Calculations on KScZr2O6 (space group P4/mmm) with HSE06 yield a calculated lowest direct band-gap energy E_dir of 3.441 eV.
Calculations on W2MoO9 (space group Cmmm) (+1.5% shear strain between [001] and [010]) with PBEsol yield an energy relative to the unstrained structure of 0.608 meV atom⁻¹ and a shear stress σs of 0.863 GPa.
Calculations on YScGa2N4 (space group P4/mmm) with LDA (remark: doubtful: it includes the strain energy of another functional's geometry) yield a formation energy of -1.12 eV per atom.
Calculations on PtSeTe (space group P3m1) (+2% uniaxial strain along [1-100], other dimensions held) with r²SCAN+D3(BJ) yield a density of states N(E) averaged over approximately EF ± 0.2 eV of 0.288 states/eV per atom, an avg. Fermi velocity vF of 4.944 10⁵ m/s, an energy relative to the unstrained structure of 4.730 meV atom⁻¹ and a longitudinal stress in uniaxial tension (+) or compression (−) of 3.348 GPa.